{"formula": "Ga2Sc4O (100)", "sg": "#139", "case": "film 4.2 angstroms in thickness", "xc": "r2SCAN meta-GGA", "mean nearest-neighbour distance [angstrom]": 2.400, "film thickness measured between the outermost atomic centers [angstrom]": 2.729, "separation of the closest pair of atoms [angstrom]": 2.105}
{"formula": "TaNbN2", "sg": "Imm2", "xc": "DFT (PBEsol)", "unit-cell parameter a [angstrom]": 2.887, "b lattice parameter [angstrom]": 2.888, "c [angstrom]": 10.22, "calculated density [g/cm^3]": 11.76, "mean nearest-neighbour distance [angstrom]": 2.207, "separation of the closest pair of atoms [angstrom]": 2.201}
{"formula": "LaIrAl2", "sg": "Cmcm", "case": "(001) surface, 14.6 Å film", "xc": "SevenNet-0 (machine-learned potential)", "E_surf [J/m^2]": 0.97}
{"formula": "Hg3Zn5S3Se5", "sg": "P3m1", "case": "neutral Se vacancy (site 5 of 5), 48-atom cell", "xc": "HSE06 hybrid DFT", "calculated width of the largest electronic gap close to EF [eV]": 1.101, "calculated occupied-unoccupied gap [eV]": 1.101}
{"formula": "Ag2Au2Sr", "sg": "#139", "case": "In substituting for Ag, 1/10 substitution", "xc": "HSE06 hybrid DFT", "substitutional energy [eV]": -0.46}
{"formula": "RhRuZr2", "sg": "#38", "xc": "DFT (PBEsol)", "remark": "doubtful: the cell and its end members may not have kept one structure", "energy relative to the composition-weighted average of ZrRh and ZrRu in their Cmcm forms [meV per atom]": -20.05}
{"formula": "ScZnIn", "sg": "P-62m", "case": "(10-10) surface, 19.7 Å film", "xc": "MS1", "density of states N(E) averaged over approximately EF ± 0.2 eV [states/eV per atom]": 0.678}
{"formula": "NiVGe (010)", "sg": "#62", "case": "film 3.6 angstroms in thickness", "xc": "HSE06 hybrid DFT", "work function Φ [eV]": 4.55}
{"formula": "Ag2Ca3Ba2 (110)", "sg": "#12", "case": "film 8.4 angstroms in thickness", "xc": "WC", "remark": "doubtful: it includes the strain energy of another functional's geometry", "E_surf [J/m^2]": 0.53}
{"formula": "ordered Bi4Se0.5S2.5", "sg": "#12", "xc": "rev-vdW-DF2", "density of states N(E) averaged over approximately EF ± 0.4 eV [states/eV per atom]": 0.211, "energy relative to the composition-weighted average of Bi4Se3 and Bi4S3 in their R-3m forms [meV per atom]": 7.812}
{"formula": "Cu3Co", "sg": "#187", "xc": "EAM (force field)", "remark": "without LO-TO splitting", "ω_max(Γ) [cm⁻¹]": 278}
{"formula": "aluminium sulphide", "sg": "#148", "case": "neutral S vacancy, 70-atom cell, Al-rich growth conditions", "xc": "r2SCAN meta-GGA", "ΔEf [eV]": 2.10}